Computed values

formula  symmetry  case  theory  remark  result
4H-SiC  -  O atom occupying a C lattice site adjacent to a vacant Si site, hk pair with h on the C sublattice and k on the Si sublattice, net magnetic moment 1 μB when the charge is +1 and 2 μB when it is 0  HISS + one-dimensional multiphonon theory with HSE06 coupling  may be a broken-symmetry spin state; other routes probably dominate; such values missed their lab check badly, and real capture can be far faster  direct multiphonon hole capture cross-section at 300 K, charge state 0 3.3e-21 cm²
amorphous 2:2:1 indium-gallium-zinc oxide  -  O atom (bonded to 1 In and 2 Ga at 1.85 to 2.05 Å), defect-free quenched configuration #8  HSE06 on r2SCAN geometries  such values missed their lab check; a learned potential made the glass  oxygen-17 quadrupolar coupling C_Q 4.96 MHz
hydroxylated monoclinic HfO₂ (1̄11) facet with 2.3 terminal OH and 2.3 μ-OH groups per nm²  -  O atom (bonded to C, and to Hf of the surface; O-C 1.27 Å, O-surface Hf 2.20 Å) of intact adsorbed CoCp(CO)2, surface coverage 0.76 nm⁻²  PBEsol ΔSCF on r2SCAN+rVV10 geometries  not checked against measurements; a bond of the surface opens  core-level O 1s binding-energy shift (relative to O bonded to C in gaseous CoCp(CO)2) -2.54 eV
H-terminated Si₀.₅Ge₀.₅(100)-(2×1) (one H per dimer atom)  -  inhibitor layer of aniline (bound by aniline → C6H6N* + H*, opening a bond of the surface), supercell area of 1.22 nm²  r2SCAN+rVV10  this method missed its lab check on layers' densities and losses; this layer may not form  θ_sat, until sites run out or further molecules gain over 0.5 eV less than the first 3.3 molecules per nm²
the gas-phase reaction Hf(CH3)2Cp2 + SiH(OSiH3)3 → HfH(CH3)2Cp + Si(OSiH3)3(cyclo[CHCHCHCHCH])  -  second reactant: a molecular model of a hydride; surface modeled: silica  transition-state theory with Eckart tunneling on PBE0-D3(BJ)//ωB97X-D3(BJ)  not checked against measurements; another of the model's groups binds in the highest saddle, which may lie too low  base-10 logarithm of the limiting high-pressure rate constant k_∞ in cm³ molecule⁻¹ s⁻¹ at 100 °C -39.4; base-10 logarithm of the limiting high-pressure rate constant k_∞ in cm³ molecule⁻¹ s⁻¹ at 200 °C -34.7; base-10 logarithm of the limiting high-pressure rate constant k_∞ in cm³ molecule⁻¹ s⁻¹ at 300 °C -31.5; base-10 logarithm of the limiting high-pressure rate constant k_∞ in cm³ molecule⁻¹ s⁻¹ at 400 °C -29.3
w-AlN  -  O atom occupying a N lattice site, charge -1, atom: Al with 1 O at 1.74 Å and 3 N at 1.87 to 1.89 Å, 1.7 Å from the defect  HSE06 ΔSCF on r2SCAN geometries  such values missed their lab check, which had only other elements  Al 2p core-level shift relative to the perfect crystal -0.39 eV
column-ordered Sc-substituted GaN (25% of cations, whole columns along c) in the layered hexagonal structure with the buckling fixed at zero  -  no external stress, supercell composition Ga₃₆Sc₁₂N₄₈  r2SCAN+rVV10  -  volume per cation 23.05 Å3; ratio of lattice constants c/a 1.335
gas-phase dissociative ionization e⁻ + tBuOH → OtBu + H⁺ + 2 e⁻  -  parent molecule: tert-butanol  B2GP-PLYP-D3(BJ)//ωB97X-D3(BJ)  this method's mean absolute error is over its lab check's limit  0 K thermochemical threshold energy 18.00 eV
β-Si3N4(0001) with 6.0 NH2 and 6.0 NH per nm²  -  reaction N-H* + Mo(NtBu)2(NMe2)2 → N-Mo(NtBu)2(NMe2)* + HNMe2 (first ligand exchange), 1.50 nm² cell  r2SCAN+rVV10  -  zero-point correction to E_a from the adsorbed state -0.10 eV; change in the transition-state energy on including ZPE, versus separated reactants -0.08 eV; zero-point correction to E_ads before reaction 0.02 eV; zero-point energy correction to the reaction energy from the separated reactants to the separated products -0.01 eV
clean Re(0001)  -  etch step HF(g) → F (on 3 Re) + H (on 3 Re) (HF breaking its H-F bond), cell area 1.05 nm²  r2SCAN+rVV10  not checked against measurements  ΔE_ads before reaction (negative if bound) -0.33 eV; ΔE_rxn (separated reactants → product) -1.59 eV
polar o-ZrO₂ co-doped on the cation sublattice with Y (3.12%) and V (3.12%)  -  cell and ions relaxed to zero stress, single Zr₃₀YVO₆₄ SQS cell, single-domain state, 1 along the long axis, 3 along P measured from the fluorite phase  HSE06  not checked against measurements  C44 81 GPa; C55 63 GPa; C66 103 GPa
InGaZnO₄ in the amorphous phase  -  In atom (bonded to 5 O and 1 H; to 6 O without the defect; 2.16 Å from the defect) at an O vacancy holding two H (charge +2; as one H on metal and a hydroxyl; the missing O was bonded to 3 In and 1 Zn; nearest metals Zn at 1.7 Å, In at 2.2 Å, In at 2.3 Å, In at 2.5 Å and Zn at 3.0 Å)  r²SCAN  not checked against measurements; a learned potential made the glass; without the cell's charged background, about 0.2 eV higher per unit of positive charge; with the core hole its sign may differ  initial-state In 1s core-level shift (CLS) from the mean In binding energy in the defect-free film 0.38 eV; In 1s BE shift (initial state only, same atom, defective minus pristine) 0.42 eV
rubidium–yttrium neutral-atom pair in isolation  -  unrestricted formalism, lowest electronic state obtained  scalar-relativistic r2SCAN  -  difference between the numbers of majority- and minority-spin electrons at 0.35 Å 0.00; difference between the numbers of majority- and minority-spin electrons at 0.4 Å 0.00; difference between the numbers of majority- and minority-spin electrons at 0.45 Å 0.00; difference between the numbers of majority- and minority-spin electrons at 0.5 Å 2; difference between the numbers of majority- and minority-spin electrons at 0.6 Å 0.00; difference between the numbers of majority- and minority-spin electrons at 0.7 Å 0.00
Ta2N  P-3m1  randomly placed C atoms on N sites, 6.1 per 100 lattice sites, or 18% of the N sites  PBEsol  -  shortest C–C distance 3.08 angstrom; shortest C–N distance 3.07 angstrom; shortest C–Ta distance 2.16 angstrom; shortest N–N distance 3.07 angstrom; shortest N–Ta distance 2.15 angstrom; shortest Ta–Ta distance 2.95 angstrom
dissociative attachment process e + Rh(O)H₂ → H⁻ + Rh(O)H in the gas phase  -  -  r2SCAN-D4//ωB97X-D3(BJ)  not checked against measurements  0 K thermochemical threshold energy 1.90 eV
surface dissociation step AlClI₃* + * → AlClI₂* + I* on Al/Ir-terminated IrAl(110)  -  -  harmonic transition-state theory on r2SCAN+rVV10//rev-vdW-DF2  the same calculation in rev-vdW-DF2 missed its lab check on barriers; a bond is so stretched that an adsorbate may be little more than its pieces; the saddle has no imaginary mode on a rigid slab; further bonds break past the saddle  log10 of the forward rate constant in s⁻¹ at 200 °C 11.7; log10 of the forward rate constant in s⁻¹ at 300 °C 11.8; log10 of the forward rate constant in s⁻¹ at 400 °C 11.9